Computed values

When the reaction H(surface) + HCl(g) → Cl(surface) + H2(g) on silicon (100)-(2×1) with a single hydrogen on each dimer atom, after 1.7 H per nm² are replaced by chlorine (1.18 nm^2 surface supercell) is calculated with r2SCAN+rVV10 (remark: this method missed its lab check on metals), the avg. reaction energy, zero to current coverage is -0.85 eV and the mean energy of reaction for raising the coverage from 0.8 per nm² to this value is -0.85 eV. When the reaction O(surface) + Cl2(g) → 2 Cl(surface) + 1/2 O2(g) on initially bare monoclinic HfO2(-111), after replacing 5.3 O per nm² by 2 Cl each (1.31 nm² cell) is calculated with rev-vdW-DF2//r2SCAN+rVV10 (remark: not checked against measurements; a rebuilt layer, which a real surface needn't reach), the avg. reaction energy, zero to current coverage is -0.23 eV.